PBEsol run on Sr2BiSbO6 in R-3, no. 148 (remark: doubtful: the cell and its end members may not have kept one structure) finished: energy of mixing from SrBiO3 and SrSbO3 in the R-3 structure = -121.2 meV/atom